DFT results

gaseous Hf(NEtMe)4⁺, doublet, cation of: tetrakis(ethylmethylamido)hafnium (TEMAH)
functional: ωB97X-D3(BJ)
charge on the Hf atom from Hirshfeld population analysis (HPA): 0.69 e
least positive Hirshfeld charge on one ethylmethylamido ligand: -0.03 e
most positive Hirshfeld charge on one ethylmethylamido ligand: 0.40 e
net Hirshfeld spin population at the Hf site: 0.01
lowest Hirshfeld spin population on one ethylmethylamido ligand: 0.01
highest Hirshfeld spin population on one ethylmethylamido ligand: 0.93

gaseous HfCl(OH)⁻, doublet, anion of: chloro(hydroxo)hafnium
functional: ωB97X-D3(BJ)
charge on the Hf atom from Hirshfeld population analysis (HPA): -0.28 e
charge on the Cl atom from Hirshfeld population analysis (HPA): -0.41 e
Hirshfeld charge of the hydroxo ligand: -0.31 e
net Hirshfeld spin population at the Hf site: 0.99
net Hirshfeld spin population at the Cl site: 0.01
Hirshfeld spin density on the hydroxide ligand: 0.00

gaseous HfF3(NH3)⁻, singlet, anion of: amminetrifluorohafnium
functional: ωB97X-D3(BJ)
charge on the Hf atom from Hirshfeld population analysis (HPA): 0.00 e
lowest F Hirshfeld atomic charge: -0.37 e
Hirshfeld charge of the most positive fluorine atom: -0.35 e
Hirshfeld ligand charge q(NH₃): 0.08 e

gaseous HfF4(NHMe2)⁻, doublet, anion of: (dimethylamine)tetrafluorohafnium
functional: ωB97X-D3(BJ)
remark: the ion is at best metastable
charge on the Hf atom from Hirshfeld population analysis (HPA): 0.38 e
lowest F Hirshfeld atomic charge: -0.35 e
Hirshfeld charge of the most positive fluorine atom: -0.34 e
Hirshfeld charge on the dimethylamine ligand: 0.03 e
net Hirshfeld spin population at the Hf site: 0.78
least positive Hirshfeld spin population of any fluorine atom: 0.01

gaseous Hf(SiH3)4⁺, doublet, rearranged, cation of: tetrakis(silyl)hafnium
functional: ωB97X-D3(BJ)
charge on the Hf atom from Hirshfeld population analysis (HPA): 0.53 e
net Hirshfeld spin population at the Hf site: 0.61

gaseous HfHCl, name: chlorohydridohafnium
functional: ωB97X-D3(BJ)
charge on the Hf atom from Hirshfeld population analysis (HPA): 0.42 e
charge on the H atom from Hirshfeld population analysis (HPA): -0.20 e
charge on the Cl atom from Hirshfeld population analysis (HPA): -0.22 e

gaseous HfClBr2, name: dibromochlorohafnium
functional: ωB97X-D3(BJ)
charge on the Hf atom from Hirshfeld population analysis (HPA): 0.51 e
charge on the Cl atom from Hirshfeld population analysis (HPA): -0.19 e
Hirshfeld charge q(Br) per atom: -0.16 e
net Hirshfeld spin population at the Hf site: 0.95
net Hirshfeld spin population at the Cl site: 0.02
Hirshfeld spin population on each Br atom: 0.02

gaseous HfPh(OMe)3⁺, doublet, rearranged, cation of: trimethoxo(phenyl)hafnium
functional: ωB97X-D3(BJ)
charge on the Hf atom from Hirshfeld population analysis (HPA): 0.80 e
net Hirshfeld spin population at the Hf site: 0.01